Computed values

Task: estimate the ωB97X-D3(BJ) result for gaseous W(vtms)(CO)4⁺ (doublet, rearranged, cation of: tetracarbonyl(vinyltrimethylsilane)tungsten).
Answer: net atomic charge of tungsten in the Hirshfeld scheme 0.22 e and Hirshfeld ρ_s(W) 0.59

Q: What does ωB97X-D3(BJ) give for gaseous WCl5(NiPr2)⁻ (doublet, anion of: pentachloro(diisopropylamido)tungsten)?
A: The net atomic charge of tungsten in the Hirshfeld scheme is 0.48 e, the Hirshfeld q_min(Cl) is -0.35 e, the highest net charge on an individual chlorine atom from Hirshfeld population analysis is -0.23 e, the Hirshfeld group charge of the N(i-Pr)₂ ligand is -0.23 e, the Hirshfeld ρ_s(W) is 0.83 and the lowest Hirshfeld spin population on a single Cl atom is 0.03.